{"compound": "clean (-111) face of ZrO2 in the monoclinic phase", "system": "C atom (bonded to O and Co, and to O of the surface) of intact adsorbed CoCp(CO)2, coverage 0.75 per nm²", "method": "r²SCAN ΔSCF on r²SCAN+rVV10 geometries", "remark": "not checked against measurements", "initial-state part of the C 1s shift (relative to C bonded to O and Co in gaseous CoCp(CO)2) [eV]": 0.77}